When a Ga atom (with a share of the trapped electrons; neighbours O at 1.87, 1.90 and 1.92 Å; nearest metal In at 2.64 Å; 1.58 Å from the defect) at an O vacancy (charge 0; the missing O was bonded to 1 In and 2 Ga; nearest metals Ga at 1.6 Å, In at 1.7 Å, Ga at 2.5 Å, Zn at 3.0 Å and Ga at 3.5 Å) in amorphous InGaZnO4 of low density (5.53 g/cm³) is calculated with LAK ΔSCF on r2SCAN geometries (remark: not checked against measurements; a learned potential made the glass), the core-level Ga 2p binding-energy shift (relative to its element's mean in the defect-free film) is -0.49 eV.

When S on O's site next to interstitial Ga in β-Ga2O3 (C2/m) (charge +1, on the Ga site with 6 O at 1.94 to 2.08 Å and the O site with 3 Ga at 1.84 to 1.94 Å, atom: Ga with 3 O at 1.95 to 2.01 Å, 1 Ga at 2.23 Å and 1 S at 2.31 Å, part of the defect) is calculated with HSE06 ΔSCF on r2SCAN geometries (remark: such values missed their lab check, which had only other elements), the core-level Ga 2p binding-energy shift (relative to the mean over Ga's sites in the perfect crystal) is -0.68 eV.